Simulation summary

With r²SCAN+rVV10 on r²SCAN geometries, we obtain for cleavage on the (100) plane of CuZn [Pm-3m] (cut between atomic planes 1.46 Å apart, with Zn outermost on one side and Cu on the other) (remark: not checked against measurements) a work of cleavage into two relaxed (1×1) surfaces of 3.74 J/m², an ideal work of separation W_sep to create two unrelaxed surfaces of 3.83 J/m² and a peak cohesive stress in unrelaxed cleavage, approximated by the stress at r2SCAN's peak-stress opening of 20.1 GPa.
Calculations on (0001) cleavage of MoSe2 [P63/mmc] (2H polytype, cut between atomic planes 3.24 Å apart, with Se outermost on both sides) with r²SCAN+rVV10 (remark: not checked against measurements) yield a work of cleavage into two relaxed (1×1) surfaces of 0.373 J/m², an ideal work of separation W_sep to create two unrelaxed surfaces of 0.373 J/m², a maximum traction under rigid separation of 1.70 GPa and a critical opening δ_c at peak cohesive stress of 0.67 Å.
With r²SCAN+rVV10 on r²SCAN geometries, we obtain for cleavage on the (10-14) plane of Al2O3 [R-3c] (corundum-type structure, a cut that shares one atomic plane's atoms between the two sides, with O outermost on both sides) (remark: not checked against measurements) a work of cleavage into two relaxed (1×1) surfaces of 5.25 J/m².
With PBEsol on rescaled r²SCAN geometries, we obtain for cleavage on the (10-11) plane of AlN [P63mc] (wurtzite structure, cut between atomic planes 0.39 Å apart, with Al outermost on both sides) (remark: not checked against measurements; may depend on the slab's thickness) a work of cleavage into two relaxed (1×1) surfaces of 6.66 J/m² and an ideal work of separation W_sep to create two unrelaxed surfaces of 8.31 J/m².
With RPBE on rescaled r²SCAN geometries, we obtain for brittle cleavage along a (111) sheet of As solutes occupying Ir lattice sites in Ir [Fm-3m] (3.91 As per nm² or 1 per 4 primitive cells of the plane, neutral cell, cut between atomic planes 2.22 Å apart) (remark: not checked against measurements) an energy per unit cross-sectional area to cleave into two relaxed surfaces of 3.15 J/m².
With r2SCAN, we obtain for cleavage on the (110) plane of CdS [F-43m] (cut between atomic planes 2.08 Å apart, with Cd and S outermost on both sides) (remark: not checked against measurements) a work of cleavage into two relaxed (1×1) surfaces of 0.935 J/m², an ideal work of separation W_sep to create two unrelaxed surfaces of 1.451 J/m², a maximum traction under rigid separation of 9.86 GPa, a critical opening δ_c at peak cohesive stress of 0.56 Å and an unrelaxed cleavage energy per broken bond of 1.11 eV.
Calculations on (100) cleavage of RhSi [P213] (B20 structure, cut between atomic planes 1.43 Å apart, with Rh and Si outermost on both sides) with r²SCAN+rVV10 on r²SCAN geometries (remark: not checked against measurements) yield a work of cleavage into two relaxed (1×1) surfaces of 3.69 J/m², an ideal work of separation W_sep to create two unrelaxed surfaces of 4.00 J/m² and a peak cohesive stress in unrelaxed cleavage, approximated by the stress at r2SCAN's peak-stress opening of 26.6 GPa.
With r²SCAN+rVV10 on r²SCAN geometries, we obtain for cleavage on the (111) plane of BeTe [F-43m] (cut between atomic planes 2.45 Å apart, with Be outermost on one side and Te on the other) (remark: not checked against measurements; may depend on the slab's thickness) a work of cleavage into two relaxed (1×1) surfaces of 2.62 J/m² and an ideal work of separation W_sep to create two unrelaxed surfaces of 2.81 J/m².